| compound | case | theory | remark | isotropic ¹²⁵Te hyperfine coupling a [MHz] | anisotropic ¹²⁵Te hyperfine constant b (A∥ = a + 2b) [MHz] |
|---|---|---|---|---|---|
| diamond cubic silicon | Te(Si)–Zn(Si) pair, charge +1, spin 1/2, about Cs symmetry, nucleus: Te with 3 Si at 2.58 to 2.59 Å and 1 Zn at 2.69 Å, part of the defect, 3.94 Å from the atom with the most spin | DD-PBE0 on HSE06 geometries | probably depends on the cell's size; the isotropic part lacks core polarization | 36.4 | -6.46 |